- CuAg4 [I4/mmm, No. 139], neutral silver-site vacancy (next to 8 Ag and 4 Cu), 25-atom host supercell, Cu-rich regime: r²SCAN defect formation enthalpy ΔHf 1.08 eV
- ThCs2Cl6(111) [Fm-3m, No. 225], 18.5 Å slab: HSE calculated Eg (direct) 6.651 eV
- SnCdAg2S3Se [Cm, No. 8], magnesium incorporated on the silver sublattice, 1/8 substitution: r²SCAN lattice parameter along the a axis 8.300 angstrom, unit-cell parameter b 8.226 angstrom, unit cell dimension c 7.264 angstrom, average distance from the impurity site to the 4 nearest atoms 2.500 angstrom, atomic volume change ΔΩ/Ω0 0.558 %
- Pt8La3Ca [R3m, No. 160], neutral platinum-site vacancy (site 2 of 4), 48-atom simulation cell: HSE12s density of states within about 0.4 eV of the Fermi energy 0.423 states/eV per atom
- InTi3(001) [Pmmn, No. 59], 10.5 Å slab: MS-PBEl calculated electronic band gap 0.00 eV
- CdCu2SiS2Te2 [C2, No. 5], bismuth incorporated on the tellurium sublattice, 1/8 substitution: HSE (remark: doubtful: it includes the strain energy of another functional's geometry) energy of substitution 1.83 eV
- V-phase AlSc2Si2(100), 13.1 Å slab: HSE work function Φ 3.61 eV
- PdSe6I2 [P-1, No. 2], sheet, 1 monolayer: HSE03 calculated electronic band gap 2.01 eV
- NaLa2C3O9F [P-6m2]: HSE calculated maximum gap around the Fermi energy 6.016 eV, calculated energy separation between the highest filled and lowest empty states 6.016 eV
- W2MoGe2Si4 [I4mm]: GGA-PBEsol elastic tensor component C33 482.7 GPa, elastic tensor component C44 193.6 GPa, Voigt-Reuss-Hill Poisson ratio ν_VRH 0.169, longitudinal acoustic velocity (polycrystalline average) 6.883 km/s, S-wave velocity of the polycrystalline material 4.344 km/s, Debye temperature derived from elastic moduli 592.8 K
- BiCdRbBr2Cl4 [C2, No. 5]: LDA V/N 31.6 Å3/atom
- Ag2HgGeSe3Te [Cm]: MACE-MPA-0 (machine-learned potential) V/N 29.0 Å3/atom